Simulation summary

A neutral Ni vacancy ($\mathrm{V_{Ni}}$) in ZnNi$_{3}$O$_{4}$ (R$\bar{3}$m, rhombohedral) (32-atom supercell) was studied in WC, where its net spin magnetisation per cell equals 0.000 Bohr magnetons and its maximum atom-resolved spin moment equals 1.359 Bohr magnetons.

Within PBE, TiMo (100) (Cmmm, orthorhombic) (film thickness 9.5 Å) is found to have an average distance from each atom to its closest neighbor of 2.620 angstrom, a slab thickness between the outermost nuclei of 7.830 angstrom and a smallest interatomic separation of 2.575 angstrom.

A neutral Zr-on-W antisite in Zr3W2Si3 (P63/mcm) (32-atom cell) was studied in revPBE, where its mean density of states in a window of roughly ±0.4 eV centred on E$_{F}$ equals 0.541 states/eV per atom.

WTiSi$_{2}$ (Imm2, orthorhombic) was studied in PBEsol, where its mean density of states in a window of roughly ±0.4 eV centred on E$_{F}$ equals 0.440 states/eV per atom.

In substituting for Ga ($\mathrm{In_{Ga}}$) (next to 2 As and 2 Sb) in Ga$_{3}$AsSb$_{2}$ (Cm, monoclinic) (site fraction 1/15) was studied in PBEsol, where its lattice parameter along the a axis equals 7.338 angstrom, its lattice parameter b equals 12.71 angstrom, its cell parameter along the c axis equals 4.235 angstrom, its average bond length at the dopant site (4 nearest neighbors) equals 2.718 angstrom and its atomic volume change ΔΩ/Ω$_{0}$ equals 1.405 %.

beta-Si$_{3}$N$_{4}$ (0001) (P6$_{3}$/m, hexagonal) (film thickness 5.9 Å) was studied in r2SCAN, where its E$_{vac}$ − E$_{VBM}$ equals 6.4 eV.

Within LDA, a sheet of Mo$_{2}$S$_{3}$Se (C2/m, monoclinic) (3-layer stack) is found to have an energy of cleavage of 0.3 J/m2.

HfWN$_{2}$ (11$\bar{2}$0) (P$\bar{6}$m2, hexagonal) (film thickness 8.8 Å) was studied in PBE, where its calculated E$_{g}$ equals 0.0 eV.